Computed values

When β-Sn (space group I41/amd) is calculated with PBE, the electronic DOS in a window of about ±0.2 eV centered on the Fermi energy is 0.465 states/eV per atom and the average Fermi velocity is 12.92 10⁵ m/s.

When a (111) film of Rh (about 11 Å thick, with Cu for the outermost Rh) is calculated with PW91, the electronic DOS in a window of about ±0.2 eV centered on the Fermi energy is 1.130 states/eV per atom.

When the FeB-type manganese monoboride(001) surface (space group Pnma, No. 62) (6.1 Å thick film) is calculated with LDA, the electronic DOS in a window of about ±0.2 eV centered on the Fermi energy is 0.749 states/eV per atom, the spin polarization near the Fermi level is 24.02 % and the maximum site-projected spin moment is 2.712 μ_B.

When an atomically thin sheet of MoReS4 (space group Cm, No. 8) (2 layers thick) is calculated with optB88-vdW, the electronic DOS in a window of about ±0.2 eV centered on the Fermi energy is 0.520 states/eV per atom.